Calculated properties

Q: What does HSE06 give for the (N_{O}–Li_{Mg}) defect complex in MgO (magnesium oxide) (charge +3, spin 1/2, about Cs symmetry, nucleus: Mg with 6 O at 1.97 to 2.15 Å and 1 N at 2.46 Å, 2.46 Å from the atom with the most spin)?
A: The ²⁵Mg quadrupolar coupling constant C_Q is 2.64 MHz, the quadrupolar asymmetry parameter η_Q is 0.67, the Voronoi atomic spin population ρ is 0.003 electrons, the s contribution to the site's PAW-sphere spin magnetisation is 0.001 electrons and the p-orbital spin population in the atom's PAW sphere is 0.001 electrons.

Task: estimate the DD-PBE0 on HSE06 geometries result for the (Sc_{Hf}–Mg_{Hf}) defect complex in baddeleyite-type HfO2 (charge 0, spin 1/2, about C1 symmetry, nucleus: Mg with 7 O at 2.00 to 2.44 Å, part of the defect, 2.44 Å from the atom with the most spin) (remark: the sign means little, as η is near 1).
Answer: ²⁵Mg quadrupolar coupling constant C_Q 3.79 MHz

Q: What does HSE06 give for the (S_{O}–Mg_{Si}) defect complex in alpha-quartz SiO2 (P3221) (charge -1, spin 1/2, about C1 symmetry, nucleus: Mg with 3 O at 1.83 to 1.89 Å and 1 S at 2.53 Å, part of the defect, 2.53 Å from the atom with the most spin)?
A: The ²⁵Mg quadrupolar coupling constant C_Q is 27.1 MHz, the quadrupolar asymmetry parameter η_Q is 0.42, the Voronoi atomic spin population ρ is -0.003 electrons, the s contribution to the site's PAW-sphere spin magnetisation is -0.001 electrons and the p-orbital spin population in the atom's PAW sphere is -0.001 electrons.

Q: What does r2SCAN on HSE06 geometries give for C on Al's site next to Mg on Al's site in α-Al2O3 (R-3c) (charge +1, spin 1/2, about C1 symmetry, nucleus: Mg with 6 O at 1.94 to 2.27 Å, part of the defect, 1.96 Å from the atom with the most spin)?
A: The ²⁵Mg quadrupolar coupling constant C_Q is 7.95 MHz and the Voronoi atomic spin population ρ is -0.002 electrons.

Q: What does HSE06 give for the (V_{C}–Mg_{C}) defect complex in cubic diamond (C) (charge -1, spin 3/2, about C2h symmetry, nucleus: Mg with 6 C at 2.06 to 2.09 Å, part of the defect, 2.08 Å from the atom with the most spin) (remark: the ground state is unsure)?
A: The ²⁵Mg quadrupolar coupling constant C_Q is 25.4 MHz, the quadrupolar asymmetry parameter η_Q is 0.49, the Voronoi atomic spin population ρ is 0.111 electrons, the s contribution to the site's PAW-sphere spin magnetisation is -0.011 electrons, the p-orbital spin population in the atom's PAW sphere is 0.020 electrons and the integrated d spin density inside the atomic PAW sphere is 0.049 electrons.

Q: What does HSE06 give for the (Mg_{Al}–Ga_{Al}) defect complex in AlN (aluminum nitride) (charge 0, spin 1/2, about Cs symmetry, nucleus: Mg with 4 N at 1.99 to 2.24 Å, part of the defect, 2.24 Å from the atom with the most spin)?
A: The ²⁵Mg quadrupolar coupling constant C_Q is 22.5 MHz, the quadrupolar asymmetry parameter η_Q is 0.03, the Voronoi atomic spin population ρ is 0.022 electrons, the s contribution to the site's PAW-sphere spin magnetisation is -0.004 electrons, the p-orbital spin population in the atom's PAW sphere is 0.006 electrons and the integrated d spin density inside the atomic PAW sphere is 0.005 electrons.

Task: estimate the DD-PBE0 on HSE06 geometries result for the (O_{N}–Mg_{B}) defect complex in h-BN (at the measured lattice, charge +1, spin 1/2, about Cs symmetry, nucleus: Mg with 1 O at 1.95 Å and 3 N at 1.95 to 2.12 Å, part of the defect, 1.95 Å from the atom with the most spin).
Answer: ²⁵Mg quadrupolar coupling constant C_Q -11.7 MHz and Voronoi atomic spin population ρ -0.001 electrons